Calculated properties

At the HISS level, O_i near the a-Al2O3/a-In3GaZn2O8 interface (2.5 Å into the amorphous In3GaZn2O8 from interface 2, bonded to 1 Ga + 2 In + 1 Zn at charge +1, bonded to 3 In + 1 Zn at charge -2) (remark: one site in one model; a metastable level in HSE06; not converged with the cell's size; the same calculation in HSE06 missed its lab check) shows a thermodynamic transition level ε(-1/-2) relative to the valence band maximum of amorphous In3GaZn2O8 of 1.62 eV.

According to DFT (r2SCAN), Pca2₁ ZrO2 ((011) thin film, -1% biaxial misfit strain, collective polarization reversal with the roles of the polar and spacer layers interchanged) (remark: not checked against measurements) has a barrier height for polarization switching of 39.1 meV per formula unit and a Ps = ΔP/2 along the c axis of 54.2 μC/cm².

At the DD-PBE0 on HSE06 geometries level, S_O-V_O in quartz (SiO2) (space group P3_221) (charge -1, spin 1/2, about C1 symmetry, nucleus: Si with 3 O at 1.66 to 1.68 Å and 1 Si at 2.37 Å, 2.37 Å from the atom with the most spin) (remark: a lower, rearranged state exists; the isotropic part lacks core polarization) shows a ²⁹Si Fermi contact term of -512 MHz and an A_dip(²⁹Si) (A∥ = A_iso + 2A_dip) of -27.7 MHz.

According to DFT (r2SCAN), a Ga atom (bonded to 4 O; 2.90 Å from the defect) at interstitial H (charge -1; as H on metal; nearest metals Ga at 1.6 Å, Ga at 2.8 Å, Ga at 2.9 Å, Ga at 3.0 Å and Ga at 3.2 Å) in amorphous-phase Ga2O3 (remark: not checked against measurements; a learned potential made the glass; usually not the lowest form at this charge; without the cell's charged background, about 0.2 eV higher per unit of positive charge; with the core hole its sign may differ) has an initial-state Ga 1s core-level shift (CLS) from the mean Ga binding energy in the defect-free film of 0.14 eV and an initial-state contribution to the Ga 1s binding energy shift, referenced to the same atom with no defect present of -0.23 eV.

According to hybrid DFT (HSE06), F_O-Sr_Hf in polar orthorhombic HfO2 (space group Pca2_1) (q = 0, S = 1/2, 3-fold coordinated O site with a mean Hf–O distance of 2.10 Å, approximate C1 symmetry) (remark: this charge is never the stable one; the electron may be partly the host's own) has a summed spin population Σρ(F) of 0.00 electrons, a summed spin population Σρ(Hf) of -0.02 electrons, a summed spin population Σρ(O) of 1.00 electrons and a summed spin population Σρ(Sr) of 0.02 electrons.

According to DFT (r2SCAN), the point defect Al_Zr in ordered Hf0.5Zr0.5O2 (space group Pc) (total spin moment of 1 μB in the 0 charge state and 0 μB in the -1 charge state) (remark: the same atoms are lower as another defect; such barriers missed their lab check, and real ones can be far lower) has a height of the crossing point above the initial-state minimum in the configuration coordinate diagram, electron capture at q = 0 of 1.32 eV.

At the RPBE on r2SCAN+rVV10 geometries level, a short-circuited metal/insulator/metal stack of monoclinic P21/c HfO2(001) with O-terminated RuO2(100) contacts on both sides (8 cation planes thick, clamped to the polar phase's lattice, twofold axis a along the polar phase's long axis, rutile RuO2 strained to fit the film, single domain) (remark: not checked against measurements; an electrode reconstructed; an interface reacted) shows an out-of-plane E-field magnitude inside the film of 0.0 MV/cm.

According to ωB97X-D3(BJ), the transition state for the gas-phase abstraction reaction IrH(CO)4 + NH2 → Ir(CO)4 + NH3 (S = 1/2 pathway) has an unsigned imaginary frequency νi of 192 cm⁻¹, a Hirshfeld fragment charge (first reactant) of 0.01 e and a net spin population on the first reactant fragment of 0.17.

According to DFT (r2SCAN), O_P-Si_Ga in zincblende GaP (space group F-43m) (charge 0, Cs symmetry, local vibrational mode: the 5th highest of 6, in a phonon gap) (remark: its lab check passed, but had no case like this) has a wave number within the harmonic approximation of 273 cm⁻¹, a harmonic vibrational frequency with ¹⁸O substituted for ¹⁶O at the defect O atom of 270 cm⁻¹ and a harmonic vibrational frequency with silicon-30 substituted for the defect's silicon-28 atom of 271 cm⁻¹.

At the HSE06 on r2SCAN geometries level, an O atom (bonded to 2 In and 2 Zn at 1.94 to 2.25 Å) in amorphous indium gallium zinc oxide with an atomic ratio of In:Ga:Zn = 5:1:6 (pristine, quenched model 7) (remark: such values missed their lab check; a learned potential made the glass) shows a ¹⁷O quadrupolar coupling constant C_Q of -3.49 MHz.

At the RPBE//r2SCAN+rVV10 level, the reaction H2O(g) → O(surface) + H2(g) on O adsorbed at 1.6 per nm² on Ge(100)-(2×1) with one H terminating each dimer atom (surface unit cell of 1.28 nm²) (remark: r2SCAN+rVV10 missed its lab check on metals; a rebuilt layer, which a real surface needn't reach) shows an avg. reaction energy, zero to current coverage of 0.12 eV.

At the r2SCAN on r2SCAN+rVV10 geometries level, a surface Al atom (bonded to 3 N, and to O of the adsorbate; 1.8 Å below the adsorbate-free surface's top heavy atom; one of 2 alike) beside intact adsorbed MoO2Cl2 on AlN(0001), with three F for every four top Al atoms (coverage 1.00 per nm²) (remark: the slab has an unscreened polarization field; a bond of the surface opens) shows an initial-state Bader charge of Al (no core hole) of 2.42 e, a final-state Bader charge of Al, including the core-hole charge of 2.74 e and a max–min spread in initial-state Al 2p3/2 chemical shifts among like atoms of 0.14 eV.

At the r2SCAN+rVV10 level, (001)-oriented polar orthorhombic Hf0.5Zr0.5O2 (space group Pca2_1) between short-circuited tantalum-terminated TaN(111) electrodes (monodomain ordered-alloy film 8 cation layers thick, rock-salt TaN strained into registry with it, atomically sharp interfaces, cubic fluorite taken as zero polarization, O added to the top interface at 1/2 per outermost cation, Pup state (toward the top electrode)) (remark: not checked against measurements) shows a mean out-of-plane polar cation–anion displacement δz in the bulk crystal of 0.29 Å.

According to rev-vdW-DF2, an ordered monolayer of the thiol C6H6S (R-SH → RS* + H*, R = phenyl, H* on a surface anion) on bare (10-10) surface of GaN (packing density 2.43 molecules/nm², 2 per supercell) (remark: this kind of calculation missed its lab check; such tilts were far too large) has a mean θ_tilt (tail axis to surface normal) of 74.5 °.

At the HSE06 on r2SCAN+rVV10 geometries level, wurtzite AlN doped with 25% Dy on the cation sites (unstressed, one Al36Dy12N48 SQS, uniform polarity inversion across the flat-layer hexagonal state) (remark: not checked against measurements) shows a barrier height for polarization switching of 247.6 meV per formula unit.

According to rev-vdW-DF2, Co_int inside the layer in free-standing InSe monolayer (remark: not checked against measurements) has an E_form of the neutral defect relative to bulk hcp Co of 1.82 eV.

According to r2SCAN+rVV10, the band of the C-H stretch of CH3 bonded to N (the highest in wavenumber of 3 such; 2 modes per cell) at the reacting site before the step NMe2* + H* → HNMe2 (earlier: HNMe2 dissociates at a bond to H) on clean Ir(111) (1.0 nm² supercell) (remark: such values missed their lab check in r2SCAN+rVV10) has a lower end of the band's harmonic frequency range of 3006 cm⁻¹ and a highest harmonic frequency in the band of 3011 cm⁻¹.

At the rev-vdW-DF2 with HSE06 band edges level, the point defect As_i in galena (PbS) (chemical potentials referenced to the elemental phases) (remark: a lower state may be missing; not checked against measurements) shows a defect formation energy with EF halfway between the VBM and CBM of 2.69 eV and a preferred defect charge q with the electron chemical potential at mid-gap of 1 e.

At the RPBE on rescaled r2SCAN geometries level, the bound Cl–vacancy pair, with the vacancy on the Nb site, in Nb2N (space group P-31m) (Cl adjacent to 5 Nb and 4 N, including the cost of creating the Nb vacancy, relative to gas-phase Cl2 and pure niobium) (remark: not checked against measurements) shows a solution energy E_sol excluding zero-point energy of 3.22 eV and a zero-point-corrected dissolution energy (zero-point term from r²SCAN) of 3.24 eV.

According to r2SCAN with a full core hole, an O atom (neighbours Zn at 1.91 Å (which has 4 O), Zn at 1.92 Å (4 O), In at 2.07 Å (5 O)) in amorphous In-Ga-Zn oxide (In:Ga:Zn = 3:1:2) (defect-free, quenched sample 5, 1 eV broadening, energy scale calibrated to ZnO's measured peak) (remark: not checked against measurements; a learned potential made the glass) has a X-ray absorption cross section at the single peak of the oxygen K edge of 1.10 Mb.

According to DFT (r2SCAN), S_As-Sn_Ga in ZB GaAs (charge 0, C3v symmetry, atom: the defect's S, with 3 Ga as neighbours) (remark: the structure may be metastable in r2SCAN) has a largest eigenvalue of the on-site force-constant matrix (all other atoms held fixed) of 9.78 eV/Å², an intermediate principal value of the onsite force-constant tensor Φii (all other atoms clamped) of 9.77 eV/Å² and a self-force constant along the softest principal axis with the rest of the lattice frozen of 3.01 eV/Å².

At the r2SCAN+rVV10 level, the etch step (*Si)(*SiH)2Si(OH) + H2O(g) + NH3(g) → (*SiH)2Si(OH)2 + *SiH + NH3(g) (H2O breaking the Si-Si back bond, with NH3 as the proton's relay) on H-covered Si(110) with one adatom bound to each topmost Si (1.25 nm² supercell) (remark: the saddle covers only a later part of the step) shows a ZPE correction to the activation energy from the adsorbed state of -0.10 eV and a ZPE correction to ETS (referenced to the separated reactants) of 0.06 eV.

At the rev-vdW-DF2 level, Ru(dmbd)(CO)3 adsorbed on Al-terminated RuAl(100) precovered with 16.1 H per nm² (1.61 nm² cell, dmbd: 2,3-dimethylbutadiene) shows a net Bader charge of the adsorbate of -1.54 e, a ΔΦ (after minus before adsorption) of -1.01 eV and a highest-frequency harmonic mode of the adsorbate of 3147 cm⁻¹.

At the r2SCAN+rVV10 level, the reaction GeH4(g) + H* → GeH3* + H2(g) (exchange with a surface group; the molecule's Ge atom gives one of its own H atoms to the leaving group, and takes the surface's) at a surface Sn atom next to Ge on H-terminated Ge(001)-(2×1) (surface cell area 2.56 nm²) (remark: not checked against measurements; the path's product lies well above the lowest) shows an E_rxn (separated products vs. separated reactants) of 0.55 eV, an energy of reaction from isolated reactants to adsorbed products, before any product desorbs of 0.50 eV and an E_des of the gaseous product of 0.05 eV.